Calculated properties

| Formula | Symmetry | System | Theory | Remark | Result |
|---|---|---|---|---|---|
| MgCdS2 | Pmc21 | (010) surface, 14.1 Å film | LDA | - | EA 4.49 eV |
| Ti2S3 | P-31c | neutral titanium-site vacancy (site 2 of 3), Ti-rich limit, 40-atom supercell | r2SCAN | doubtful: it includes the strain energy of another functional's geometry | E_form 2.64 eV |
| Ga4CuPt3Ca2 | P-4m2 | silver-for-copper substitution, site fraction 1/4 | PBEsol | - | substitutional energy -0.03 eV |
| Ag6Ti2ZrHf3 | Cmm2 | - | HSE06 | - | average volume per atom 18.8 Å³ per atom |
| AlZn7Ca2 | P-4m2 | lanthanum-for-calcium substitution, site fraction 1/8 | r2SCAN+SOC | - | DOS near E_F (about ±0.4 eV) 0.415 states/eV per atom |
| Ca6GaAl | I4/mmm | (100) surface, 7.9 Å film | PBEsol | - | electron work function 3.03 eV |
| Al6RuSi2 (10-10) surface | P-62m | thickness t = 5.8 Å | PET-OMAD-S (machine-learned potential) | - | surface energy σ 1.02 J/m2 |
| CdBe4Te5 (100) surface | I-4m2 | thickness t = 6.1 Å | r2SCAN | - | surface energy σ 0.40 J/m2 |